{"compound": "the aqueous cleavage of the Si-N bond of Si(OSiH3)2(NH2)-NHSiH3 (a cluster model of silicon oxynitride) by HF", "system": "3 further explicit waters, etchant at 1 mol/L, an alternative to the lowest path found, associative path", "method": "ωB97M-V/SMD//B3LYP-D4", "remark": "this method missed its lab check; ωB97M-V's Si-N barriers are far below those from measured etch rates", "Gibbs energy barrier at 25 °C (largest rise from the reactants or any minimum reached first) [kJ/mol]": 69.4}
{"compound": "4H-SiC", "system": "phosphorus–hydrogen complex (P_Si–H_i), 4H polytype, charge 0, on the Si site with 4 C at 1.89 to 1.90 Å, atom: C with 3 Si at 1.90 to 1.91 Å and 1 P at 1.98 Å, 2.0 Å from the defect", "method": "r²SCAN", "Bader charge of C (ground state) [e]": -2.38, "change in the Bader charge of C (from the perfect crystal) [e]": 0.35}
{"compound": "wurtzite AlN with Ca on 8.33% of the cation sites and Hf on 8.33% of the cation sites", "system": "(0001) film at +2% biaxial strain, one quasi-random Al40Ca4Hf4N48 cell", "method": "r²SCAN", "remark": "not checked against measurements", "static permittivity perpendicular to c (at fixed strain)": 9.12, "static permittivity along c (at fixed strain)": 11.62}
{"compound": "*Mo(PF3)2 → *Mo(PF3) + *PF3 on the Si-terminated (112) facet of tetragonal-phase MoSi2", "method": "harmonic transition-state theory on rev-vdW-DF2", "remark": "this method missed its lab check on barriers", "log10 of the forward rate constant in s⁻¹ (200 °C)": -0.6, "log10 of the forward rate constant in s⁻¹ (300 °C)": 1.8, "log10 of the forward rate constant in s⁻¹ (400 °C)": 3.6, "log10 of the backward rate constant in s⁻¹ (300 °C, per site at unit coverages)": 13.1}
{"compound": "CHCHCHCHC* → CHCHCCHC* + H* on Co(0001)", "method": "r2SCAN+rVV10//rev-vdW-DF2", "remark": "the same calculation in rev-vdW-DF2 missed its lab check; its magnetic state may differ from rev-vdW-DF2's", "activation barrier from the adsorbed reactant [eV]": 0.66}
{"compound": "amorphous Si3N4 with 4.3 NH2 and 4.3 NH per nm²", "system": "surface Si atom (bonded to 3 N, and to O of the adsorbate; 1.4 Å below the adsorbate-free surface's top heavy atom) beside reacted CF3COOH (split into C2F3O2 (on Si) and H (on N)), coverage 0.86 per nm²", "method": "HSE06 ΔSCF on r2SCAN+rVV10 geometries", "remark": "its lab check passed, but had no case like this; one small patch, and a learned potential made the glass; the surface is metastable, as it has a lower form; other products may be lower", "core-level Si 2p3/2 binding energy (from the vacuum level of the adsorbate-free surface, calibrated to one measured line) [eV]": 106.41, "core-level Si 2p3/2 binding-energy shift (relative to the substrate's own line) [eV]": 1.14}
{"compound": "gaseous MoCp(allyl)(CO)⁻", "system": "doublet, anion of: (allyl)(carbonyl)(cyclopentadienyl)molybdenum", "method": "ωB97X-D3(BJ)", "shortest Mo-C distance (center to ligand) [Å]": 1.907, "longest Mo-C distance (center to ligand) [Å]": 2.399, "C-Mo-Cp angle [degrees]": 124, "C-Mo-allyl angle [degrees]": 94, "Cp-Mo-allyl angle [degrees]": 142}
{"compound": "H3O⁺-mediated Si–O bond hydrolysis in SiF3–OSi(OH)3 (SiO2 cluster model) in aqueous solution", "system": "3 further explicit waters, etchant at 1 mol/L, associative path", "method": "DLPNO-CCSD(T)/CBS//B3LYP-D4 plus ωB97M-V/SMD solvation", "remark": "this method missed its lab check; probably too high, as the hydronium must stay beside the bond", "Gibbs energy of the reactant complex relative to the separated reactants (25 °C) [kJ/mol]": 38.4, "Gibbs energy of the first transition state relative to the separated reactants (Si-O forms, 25 °C) [kJ/mol]": 62.8, "Gibbs energy of the first intermediate relative to the separated reactants (adduct, 25 °C) [kJ/mol]": 54.0, "Gibbs energy of the second transition state relative to the separated reactants (2 H transfers, 25 °C) [kJ/mol]": 72.2, "Gibbs energy of the second intermediate relative to the separated reactants (adduct, 25 °C) [kJ/mol]": 69.6, "Gibbs energy of the third transition state relative to the separated reactants (H transfer, 25 °C) [kJ/mol]": 83.1}
{"compound": "breakdown of CH3C already adsorbed on iridium (111) into CH3* and adsorbed C", "method": "optB88-vdW//rev-vdW-DF2", "remark": "not checked against measurements", "reaction energy (each species adsorbed separately) [eV]": 0.97}
{"compound": "gaseous InBr2⁺", "system": "singlet, cation of: indium dibromide", "method": "ωB97X-D3(BJ)", "harmonic wavenumber (mode 1 of 4 in ascending order) [cm-1]": 70, "harmonic wavenumber (mode 2 of 4 in ascending order) [cm-1]": 70, "harmonic wavenumber (mode 3 of 4 in ascending order) [cm-1]": 249, "harmonic wavenumber (mode 4 of 4 in ascending order) [cm-1]": 391}
{"compound": "an extra Cu atom in amorphous GeO2", "system": "charge -1, mean over cells' lowest sites", "method": "r²SCAN", "remark": "a learned potential made the glass", "Bader charge of Cu [e]": 0.51, "net spin moment [μB]": 0}
{"compound": "the first transition state in the aqueous cleavage of the Si-N bond of Si(OH)3-NHSi(CH3)3 (a cluster model of SiCN) by HF", "system": "3 further explicit waters, etchant at 1 mol/L, associative path; at this point: Si-F forms", "method": "B3LYP-D4/C-PCM", "Si-N distance (bond to the leaving group) [Å]": 1.863, "magnitude of the imaginary frequency [cm-1]": 183, "Si-F distance (forming bond) [Å]": 2.327, "angle between the forming bond and the bond to the leaving group [degrees]": 179}
{"compound": "ZB AlN containing 2.08% boron (cation basis)", "system": "stress-free, one quasi-random Al47BN48 cell", "method": "GGA-PBEsol", "remark": "not checked against measurements", "energy relative to the wurtzite phase [meV per formula unit]": 43.7}
{"compound": "aqueous oxidation of the Ge-Ge bond of GeH3-GeH3 (a cluster model of germanium) by peracetic acid", "system": "3 further explicit waters, etchant at 1 mol/L, one-step oxidation", "method": "PBE0-D3(BJ)/SMD//B3LYP-D4", "remark": "this method missed its lab check; B3LYP-D4 and ωB97M-V disagree, so the saddle may be misplaced; ωB97M-V's barriers for Ge and SiGe are far above those from measured etch rates", "Gibbs energy barrier at 25 °C (largest rise from the reactants or any minimum reached first) [kJ/mol]": 133.3, "log10 of the Eyring rate per bond in s⁻¹ (25 °C, 1 mol/L of etchant)": -10.6}
{"compound": "bare monoclinic HfO2(-111) substrate", "system": "ordered monolayer of the thiol C11H22S (R-SH → RS* + H*, R = undec-10-enyl, H* on a surface anion)", "method": "rev-vdW-DF2", "remark": "not checked against measurements; a small difference, which magnifies errors; at one density or more, protons moved, so the layer isn't quite the equation's product", "reaction energy per added molecule (on going from 2.29 to 4.58 per nm², negative if favourable) [eV]": -1.5}
{"compound": "hexagonal V2AlC", "space_group": "P6_3/mmc", "system": "silicon dopant on a vanadium site (Si_V)", "method": "r²SCAN", "magnetic moment of Si [μB]": 0.0, "relaxation volume [Å³]": -0.6, "shortest Si-C distance [Å]": 1.97}
{"compound": "solid Ni(C4H10O2PS2)2 (C4H10O2PS2 has SMILES CCOP(=S)([S-])OCC)", "system": "molecular crystal, space group P21/c, 2 formula units per primitive cell", "method": "rev-vdW-DF2", "remark": "this method missed its lab check on differences between like compounds; probably too high, as the crystal has no thermal expansion or disorder; a very soft mode may overstate the entropy and pressure", "sublimation entropy at 298 K and 1 bar [J/(mol K)]": 295}
{"compound": "α-cristobalite SiO2(101) with a single-silanol density of 4.9 nm⁻²", "system": "band of the bend of OH bonded to Si (mixed with the Si-O stretch of OH bonded to Si; motion of the slab's own bonds; 4 modes per cell) at the reacting site before the step O-H* + SiMe2(NMe2)2 → O-SiMe2(NMe2)* + HNMe2, 1.6 nm² cell", "method": "rev-vdW-DF2", "remark": "such values missed their lab check in r2SCAN+rVV10", "harmonic wavenumber (intensity-weighted mean) [cm-1]": 954}
{"compound": "Al/Sc-terminated Al3Sc(111) with N at the transition state for inward diffusion", "system": "1.1 N atoms/nm², between its most stable site up to 2.15 Å deep and that 2.15 to 4.3 Å deep", "method": "rev-vdW-DF2", "largest displacement of a host atom [Å]": 0.41, "strain energy of the host lattice [eV]": 0.56}
{"compound": "the gas-phase dissociation RhCp(CO)(PF3) → Rh(CO)(PF3) + Cp", "method": "PBE0-D3(BJ)//ωB97X-D3(BJ)", "remark": "not checked against measurements", "bond dissociation energy at 0 K [eV]": 3.74}
{"compound": "the reaction BN* → B* + N* on Mo(321)", "method": "r2SCAN+rVV10//rev-vdW-DF2", "remark": "not checked against measurements", "reaction energy (each species adsorbed separately) [eV]": 0.63}
{"compound": "bare Ge(100), with buckled dimers (p(2×2))", "system": "reaction Hf(NEtMe)4 → Hf(NEtMe)3* + NEtMe* (dissociative adsorption), 1.28 nm² cell", "method": "r2SCAN+rVV10", "remark": "crowded by its periodic images", "zero-point correction to the activation barrier (from the adsorbed state) [eV]": 0.00, "zero-point correction to the transition-state energy (relative to the separated reactants) [eV]": 0.03}
{"compound": "rearranged model of amorphous InGaZnO4 with OH termination in which chlorine replaces 6.9 OH groups per square nanometer", "system": "1.16 nm² cell", "method": "HSE06//r2SCAN+rVV10", "remark": "a rebuilt layer, which a real surface needn't reach; one patch of a glass that a learned potential made", "highest occupied level of the slab's upper half (relative to vacuum) [eV]": -8.45, "lowest unoccupied level of the slab's upper half (relative to vacuum) [eV]": -5.48}
{"compound": "tetragonal TaAs", "space_group": "I4_1md", "system": "freestanding NW (wire axis ∥ [110], D = 0.8 nm), 14 atoms per repeat, as Ta7As7", "method": "RPBE on rescaled r2SCAN geometries", "remark": "this method missed its lab check on elements' work functions; partly reconstructed from the ideal cut", "work function [eV]": 4.37}